## second transition state in the aqueous oxidation of the Si-P bond of SiH2(OH)-PH2 (a cluster model of phosphorus-doped silicon) by H2O2 with HCl, 3 further explicit waters, etchant at 1 mol/L, its parts already together, multistep oxidation; at this point: P-O forms, Si-P breaks, O-O breaks and H transfer
ωB97M-V/SMD//B3LYP-D4 results
bond order (Wiberg) of the Si–P linkage to the departing fragment: 0.71
IAO charge on the central Si atom: 1.08 e
net atomic charge of the leaving P from IAO population analysis: -0.19 e